First-principles data

Task: estimate the r²SCAN+rVV10 result for Li2MgH4 [Pbam, No. 55].
Answer: shear modulus 32 GPa and modulus of elasticity 75 GPa

Q: What does r²SCAN+rVV10 give for CaHgSn [P63mc, No. 186]?
A: The shear modulus is 32 GPa and the modulus of elasticity is 80 GPa.

Q: What does r²SCAN give for Hf6NiAl2 [P-62m, No. 189]?
A: The shear modulus is 75 GPa and the modulus of elasticity is 187 GPa.

Q: What does r²SCAN give for Y5Ge3 [P63/mcm, No. 193]?
A: The shear modulus is 55 GPa and the modulus of elasticity is 133 GPa.

Task: estimate the r²SCAN+rVV10 result for TlHPO3 [P21/c].
Answer: shear modulus 12 GPa and modulus of elasticity 30 GPa

Task: estimate the r²SCAN result for LaNiBN [P4/nmm].
Answer: shear modulus 61 GPa and modulus of elasticity 163 GPa

Task: estimate the r²SCAN+rVV10 result for Li6MgPd12 [R-3, No. 148].
Answer: shear modulus 37 GPa and modulus of elasticity 100 GPa

Task: estimate the r²SCAN result for Y9Al5S21 [R3, No. 146].
Answer: shear modulus 38 GPa and modulus of elasticity 95 GPa